Calculated properties

r2SCAN on HSE06 geometries run on wurtzite AlN (No. 186), Mg–Be complex (Mg_Al–Be_Al), charge -1, spin 1/2, about Cs symmetry, nucleus: Al with 4 N at 1.87 to 1.90 Å, 1.9 Å from the atom with the most spin, mean of 2 alike finished: ²⁷Al quadrupolar coupling constant = 3.20 MHz, net spin within the atom's Voronoi cell = -0.003 electrons
DD-PBE0 on HSE06 geometries run on α-Al2O3, Tc-on-Al substitution (Tc_Al), charge +1, spin 3/2, about C3 symmetry, nucleus: Al with 6 O at 1.84 to 1.99 Å, 3.56 Å from the atom with the most spin, mean of 3 alike finished: ²⁷Al quadrupolar coupling constant = 2.76 MHz, net spin within the atom's Voronoi cell = 0.004 electrons